Simulation summary

* a free-standing (111) film of 4 cation layers cut from non-polar orthorhombic (Pbcn) ZrO2, indexed on a 5.0 × 5.6 × 5.2 Å cell, bare: r2SCAN+rVV10 (remark: not checked against measurements; the Pbcn crystal isn't quite a minimum; it may have no barrier to the lower form; only metastable) effective CN in cation plane 1, numbered from the surface inward and averaged over both faces 4.9, effective CN in cation plane 2, numbered from the surface inward and averaged over both faces 5.8
* e + In(SiH3)2 → SiH3 + In(SiH3)+ + 2e (dissociative ionization, gas phase): ωB97M-V//ωB97X-D3(BJ) (remark: not checked against measurements) thermochemical onset at 0 K 8.47 eV
* ferroelectric o-phase (Pca21) Hf0.5Zr0.5O2 (001) layer between two grounded Ti-terminated TiN (111) contacts, 8 cation planes thick, ordered alloy, rock-salt TiN strained to fit the film, abrupt single-domain model, polarization counted from cubic fluorite, with 1/2 O removed for each outermost cation at its top interface, polarized toward the top interface, planes counted from the interface that the polarization points away from: r2SCAN+rVV10 (remark: not checked against measurements; the film became distorted at an interface) DOS at the Fermi level in cation layer 7 0.070 per eV per cation, DOS at the Fermi level in cation layer 8 0.40 per eV per cation
* Ir(111)-(2×2) with 0.25 ML of O in fcc sites, Si atom (in C6H14NSi; bonded to N, and to O and 2 Ir of the surface) of reacted SiH3(NiPr2) (split into C6H14NSi (on Ir and O), 2 × H (on Ir) and OH (with O from the slab, with no bond to the surface)), coverage 0.98 per nm²: r2SCAN+rVV10 (remark: other products may be lower) r(Si-N) 1.70 Å, bond length between adsorbate Si and surface O 1.64 Å, shortest Si(adsorbate)–Ir(surface) bond length 2.36 Å, Si-Ir bond length to surface (max) 2.41 Å, vertical distance above the highest heavy atom of the adsorbate-free surface 0.9 Å
* the gas-phase ion-pair formation e⁻ + SiH3(iPr) → SiH2(iPr)⁺ + H⁻ + e⁻: r2SCAN-D4//ωB97X-D3(BJ) (remark: not checked against measurements) thermochemical onset at 0 K 10.10 eV
* hydroxylated m-HfO2(-111) with terminal and bridging OH coverages of 2.3 and 2.3 nm⁻², C atom (in C6H16HfN2; bonded to 3 H and C; C-C 1.52 Å) of the adsorbed product of the step O-H* + O-Hf(NEtMe)3* → (O)2Hf(NEtMe)2* + HNEtMe (earlier: Hf(NEtMe)4 binds at O-H and loses NEtMe as HNEtMe), coverage 0.76 per nm²: r2SCAN+rVV10 (remark: the product may have lower forms) d_min(C–H) 1.09 Å, C-H bond length (max) 1.10 Å, vertical distance above the highest heavy atom of the adsorbate-free surface 2.0 Å
* diamond cubic silicon (Fd-3m), interstitial platinum atom: r2SCAN r_min(Pt–Si), charge state q = 0 2.39 Å
* clean InP(110), reaction AsH3(g) → AsH2* + H* (dissociative adsorption; AsH2 goes to the In atom and H to the P atom) at two top atoms that surface each other across a trough (bare In and bare P), 1.47 nm² cell: r2SCAN+rVV10 (remark: not checked against measurements) ΔE_ads of the pre-reaction complex (negative when bound) -0.64 eV, energy change on forming the product from the separated reactants -0.75 eV